Calculated properties

## unsupported (100) nanosheet comprising 6 cationic layers of orthorhombic Pbcn-ZrO2, indexed on a 5.0 × 5.6 × 5.2 Å cell, in-plane lattice relaxed, with areas as cut, bare
r²SCAN+rVV10 results
remark: not checked against measurements; the Pbcn crystal isn't quite a minimum; the film left that phase as it relaxed, and what it became depends on the search
mean bond distance from O to its 2 nearest-neighbor cations at the surface where the vacuum level is lower: 1.98 Å
mean Bader charge on O atoms coordinated by 2 cations on the lower-vacuum-level face: -1.22 e
mean bond distance from O to its 4 nearest-neighbor cations at the surface where the vacuum level is lower: 2.22 Å
mean Bader charge on O atoms coordinated by 4 cations on the lower-vacuum-level face: -1.38 e